DFT results

PBEsol predicts that the Fe-Mn-Pd compound FeMn6Pd (Pmm2, No. 25) has a computed bandgap energy of 0.0 eV.
r2SCAN+SOC predicts that a neutral Ba vacancy in Ba-Zn-Ga compound BaZn3Ga (I4mm, No. 107) (calculated in a cell of 25 atoms) has an average DOS within approximately ±0.4 eV of the Fermi level of 0.490 states/eV per atom.